Simulation summary

With r2SCAN+rVV10, we obtain for Cu2GeSeS2(110) surface (space group Cc, #9) a surface formation energy of 0.59 J/m2.
Calculations on CuNb4Te2Se6(100) surface (space group C2/m, #12) with r2SCAN+rVV10 yield a surface formation energy of 0.17 J/m2.
With r²SCAN, we obtain for Fe6Ga2Al(010) surface (space group C2/m, #12) a surface formation energy of 1.66 J/m2.
With r²SCAN, we obtain for the (011) surface of Sc2BiTe (space group Pbcm) a surface formation energy of 0.79 J/m2.
Calculations on the (211) surface of Hf2In (space group I4/mcm) with r²SCAN yield a surface formation energy of 1.56 J/m2.
With r2SCAN+rVV10, we obtain for Ga4GeSb2Te(102) surface (space group I-42m, #121) a surface formation energy of 0.72 J/m2.
With r²SCAN, we obtain for BaGeTeO6(10-11) surface (space group P312, #149) (remark: may be polar) a surface formation energy of 0.90 J/m2.
With r²SCAN, we obtain for Nb5V2(112) surface (space group I4/mmm, #139) a surface formation energy of 2.43 J/m2.
Calculations on Th2ScGa2(001) surface (space group P4/mbm, #127) with r²SCAN yield a surface formation energy of 1.52 J/m2.
With r²SCAN, we obtain for PrFeGe3(101) surface (space group I4mm, #107) a surface formation energy of 1.14 J/m2.
Calculations on EuGeBr(0001) surface (space group P-3m1, #164) with r2SCAN+rVV10 yield a surface formation energy of 0.10 J/m2.
Calculations on cubic nickel diphosphide(111) surface (no spin) with r²SCAN yield a surface formation energy of 1.43 J/m2.
With r²SCAN, we obtain for MgNi3Rh3P4(11-22) surface (space group P-6m2, #187) (no spin) a surface formation energy of 1.32 J/m2.
With r2SCAN+rVV10, we obtain for the (101) surface of YPt3Ge (space group P4mm) a surface formation energy of 1.74 J/m2.
With r²SCAN, we obtain for Ba7Sr8LaO16(10-14) surface (space group R-3m, #166) a surface formation energy of 0.46 J/m2.
Calculations on the (130) surface of Cu9In11Se20 (space group I-4) with r²SCAN yield a surface formation energy of 0.33 J/m2.
With r²SCAN, we obtain for the (021) surface of W11Al4 (space group P-1) a surface formation energy of 2.95 J/m2.
With r²SCAN, we obtain for Ir2Pt(01-11) surface (space group P-3m1, #164) a surface formation energy of 2.16 J/m2.
Calculations on Cu6Ge(11-20) surface (space group R-3m, #166) with r²SCAN yield a surface formation energy of 1.32 J/m2.
With r2SCAN+rVV10, we obtain for carbon dioxide(12-32) surface (space group R-3c, #167) a surface formation energy of 0.13 J/m2.
Calculations on Ta4AlGe(101) surface (space group I422, #97) with r²SCAN yield a surface formation energy of 2.51 J/m2.
With r²SCAN, we obtain for BaGa2O3S(110) surface (space group Imm2, #44) a surface formation energy of 0.97 J/m2.
With r2SCAN+rVV10, we obtain for orthorhombic silver indium sulfide(010) surface a surface formation energy of 0.54 J/m2.
With r2SCAN+U+rVV10, we obtain for Ca2TaMoO6(101) surface (space group P2_1/m, #11) a surface formation energy of 1.72 J/m2.
With r2SCAN+rVV10, we obtain for CdSn2Te3(01-11) surface (space group P-3m1, #164) a surface formation energy of 0.40 J/m2.
With r²SCAN, we obtain for CuIn5Se4S4(311) surface (space group F-43m, #216) a surface formation energy of 0.41 J/m2.
Calculations on V20PtSi4C7(021) surface (space group Cmm2, #35) with r²SCAN yield a surface formation energy of 2.47 J/m2.
Calculations on cesium tellurate(102) surface (space group Pnma, #62) with r2SCAN+rVV10 yield a surface formation energy of 0.32 J/m2.
With r²SCAN, we obtain for Zr6Ni2N(310) surface (space group C2/m, #12) (no spin) a surface formation energy of 1.79 J/m2.
With r²SCAN, we obtain for SrAg2O2(211) surface (space group I4_1/amd, #141) (remark: may be polar) a surface formation energy of 0.82 J/m2.
With r2SCAN+rVV10, we obtain for KScSe4(001) surface (space group P4/nbm, #125) a surface formation energy of 0.49 J/m2.
Calculations on V20RuSi4C7(201) surface (space group Cmm2, #35) with r²SCAN yield a surface formation energy of 2.54 J/m2.